| Formula | Space group | Theory | Enthalpy of formation [eV atom⁻¹] |
|---|---|---|---|
| hafnium vanadium nitride HfVN2 | R-3m, #166 | r2SCAN meta-GGA | -1.57 |